Calculated properties

## dizirconium silicide (Zr2Si) in I4/mcm
r²SCAN results
phonon cutoff energy: 42 meV

## rock-salt YBi in Fm-3m
r²SCAN results
phonon cutoff energy: 21 meV

## Nb3Te in Pm-3n
r²SCAN results
phonon cutoff energy: 33 meV

## SrMg2Cu2Ge2 in R-3m
r²SCAN results
phonon cutoff energy: 37 meV

## YPd2Sn in Fm-3m
PBEsol + SOC results
phonon cutoff energy: 23 meV

## FeSi-type RhSn
PBEsol + SOC results
phonon cutoff energy: 27 meV

## NbW6Mo in P4/mmm
r²SCAN results
phonon cutoff energy: 32 meV

## V5RhSi2 in P-4m2
r²SCAN results
phonon cutoff energy: 52 meV

## luzonite-type InGa3P4 in P-43m, holes
PBEsol on HSE06 bands + SOC results
phonon cutoff energy: 47 meV

## CaGaGe in P6_3/mmc
r²SCAN results
phonon cutoff energy: 31 meV

## B2 YTl
PBEsol + SOC results
phonon cutoff energy: 20 meV

## L12 MgPt3
PBEsol + SOC results
phonon cutoff energy: 36 meV

## cadmium silicon phosphide chalcopyrite, hole transport
PBEsol on HSE06 bands + SOC results
remark: The power factor isn't converged with the carriers' mesh of wavevectors
phonon cutoff energy: 62 meV

## Tb3SiBr3 in I4_132
r²SCAN results
phonon cutoff energy: 44 meV

## Ti3SnC2 MAX phase
PBEsol + SOC results
phonon cutoff energy: 83 meV

## Pt5HgP in P4/mmm
PBEsol + SOC results
phonon cutoff energy: 42 meV

## Cu2HfIn in Fm-3m
r²SCAN results
phonon cutoff energy: 24 meV

## NaCl-type PaAs
PBEsol + SOC results
phonon cutoff energy: 27 meV

## NdRhSi2 in Cmcm
r²SCAN results
phonon cutoff energy: 47 meV

## HoRhIn5 in P4/mmm
r²SCAN results
phonon cutoff energy: 24 meV

## TaRu3 in Pm-3m
PBEsol + SOC results
phonon cutoff energy: 27 meV

## Ti2Ni-type Mg2Pd
r²SCAN results
phonon cutoff energy: 39 meV

## Mo2RhPt in Pmm2
PBEsol + SOC results
phonon cutoff energy: 33 meV

## anatase TiO2 in I41/amd, holes
PBEsol on HSE06 bands results
remark: The power factor isn't converged with the carriers' mesh of wavevectors
phonon cutoff energy: 112 meV

## Y3Sc2Cu3 in Immm
r²SCAN results
phonon cutoff energy: 30 meV

## rock-salt magnesium sulphide in Fm-3m, hole transport
PBEsol on HSE06 bands + SOC results
remark: The power factor isn't converged with the carriers' mesh of wavevectors
phonon cutoff energy: 51 meV

## In3Se4 in R-3m
r²SCAN results
phonon cutoff energy: 26 meV

## Nb3Se4 in P6_3/m
r²SCAN results
phonon cutoff energy: 36 meV

## LaMg7Zn5 in Imm2
r²SCAN results
phonon cutoff energy: 36 meV

## geikielite (MgTiO3) in R-3, holes
PBEsol on HSE06 bands + SOC results
remark: At their thermal speed the carriers would travel less than 0.5 nm between collisions, so transport in bands, which the calculation assumes, doesn't hold
phonon cutoff energy: 104 meV

## ThAu2Al2 in P4/nmm
r²SCAN results
phonon cutoff energy: 42 meV

## HfTi3N4 in Cmmm
r²SCAN results
phonon cutoff energy: 78 meV